With HSE, we obtain for MgMnVP2O8F2 (P-1) a theoretical E_LUMO − E_HOMO of 0.490 eV and a largest local spin magnetic moment μ_spin of 3.920 μ_B.
With r²SCAN, we obtain for a neutral Sn vacancy defect (Vac(Sn)) (site 3 of 3) in Sn4Ga3MgSr2 (C222) (30-atom supercell) an average displacement of first-nearest-neighbor atoms away from the defect site of -0.741 Å and a largest atomic shift in the host crystal of 2.287 Å.
Calculations on Ge incorporated on the W sublattice (Ge(W)) in chi-Co3W (1 of 6 replaced) with BEEF-vdW yield a N(E) within ~0.4 eV of EF of 0.945 states/eV per atom, a spin polarization P close to the Fermi level of -9.56 % and a largest local spin magnetic moment μ_spin of 0.424 μ_B.
Calculations on a (100)-oriented InNa4Br5 surface (I4/m) (film thickness 14.4 Å) with DFT-LDA yield a theoretical band gap Eg of 2.21 eV.